Crystal, Symmetry, Case, Theory, Remark, Total magnetic moment per atom [Bohr magnetons per atom], observed
CuFeSb, -, "(100) surface slab, around 8 angstroms thick, outermost copper swapped out for manganese", r2SCAN meta-GGA, -, 1.42, -
monoclinic Sb2CrS6, C2/m, "two-dimensional crystal, number of layers: 2", DFT-LDA, -, 0.24, -
tetragonal FeBi2, I4/mcm, -, WC, -, 0.80, -
MgMnPd6, I4mm, "(100) surface, 5.8 Å film", AM05, -, 0.59, -
hexagonal UIrAl, P-62m, "(10-10) surface plane, 11.8 Å thick", DFT (PBEsol), -, 0.62, -
Mn2Sn3O8, C2/m, -, HSE12s, -, 0.77, -
L12 Pd3Fe, Pm-3m, -, DFT-LDA, -, 1.04, "saturation moment per atom = 1.09 μB (Cu3Au type, 0 K, ordered state)"
rhombohedral Ag2RuBr6, R-3, "two-dimensional crystal, number of layers: 2", r2SCAN+D3(BJ), -, 0.22, -
tetragonal Rb2OsCl4Br2, I4/mmm, "(101) surface plane, 11.6 Å thick", DFT (PBEsol), -, 0.22, -
monoclinic Ir2Co, C2/m, "(100) surface plane, 9.3 Å thick", DFT (PBEsol), -, 0.63, -
rhombohedral YFeGe2, R-3m, "(11-20) surface plane, 8.0 Å thick", DFT (PBEsol), not the ground state; doubtful, 0.15, -
rhombohedral samarium oxyfluoride, -, -, DFT (PBEsol), -, 1.67, -
Fe2Co4CGe2, -, "(101) film, about 12 Å thick ({111} on the underlying cubic axes), with Ir for the outermost Co", r2SCAN meta-GGA, -, 0.85, -
cubic Ta6CrGa, Pm-3, -, HSE06 hybrid DFT, -, 0.11, -
monoclinic FeRuPd6Ni4, C2/m, -, HSE12, -, 1.00, -
cubic MnAu2Zn, Fm-3m, -, r2SCAN meta-GGA, -, 1.06, "MnAu2Zn (B2, Pm-3m): saturation moment per atom = 1.15 μB"
hexagonal Ta2Fe3Ga, P6_3/mmc, "(10-10) surface plane, 4.2 Å thick", r2SCAN meta-GGA, -, 1.18, -
trigonal SrRuFeO6, P312, "(11-20) surface plane, 10.1 Å thick", r2SCAN meta-GGA, -, 0.44, -
orthorhombic TaMn2B4, Immm, "(010) surface plane, 4.7 Å thick", HSE06 hybrid DFT, -, 0.86, -
UMn4P2, P42/mnm, "(001) surface, 5.4 Å film", PBEsol+SOC, doubtful, 0.69, -
tetragonal Fe8Sn, I4/mmm, "(100) surface plane, 11.3 Å thick", DFT (PBEsol), doubtful, 1.40, -
ScHfRhCo, F-43m, "(110) surface, 11.2 Å film", optB86b-vdW, -, 0.02, -
Nb2Co7, C2/m, -, HSE06 hybrid DFT, -, 1.22, -
RhCo3, P4/mmm, -, PBEsol+SOC, -, 1.38, -
orthorhombic HfVO4, Pmmm, "(100) surface plane, 7.7 Å thick", DFT (PBEsol), -, 0.17, -
FeCoSi, Pnma, -, HISS, -, 1.29, -
hcp nickel, P6_3/mmc, -, r2SCAN meta-GGA, -, 0.73, "Ni (fcc, Fm-3m): saturation moment per atom = 0.6 μB"
hexagonal EuHgPb, P6_3mc, "(10-10) surface plane, 17.2 Å thick", HSE06 hybrid DFT, -, 2.39, -
monoclinic CrFe5Ni6, C2/m, "(100) surface plane, 12.1 Å thick", BEEF-vdW, doubtful, 1.10, -
Pd3Ni, -, "(0001) surface slab, around 9 angstroms thick, outermost palladium swapped out for platinum", r2SCAN meta-GGA, -, 0.52, -
SrMoF6, I4/m, "(110) surface, 4.3 Å film", AM05, -, 0.25, -
orthorhombic Fe2Co5Ge, Pbam, -, DFT (PBEsol), -, 1.34, -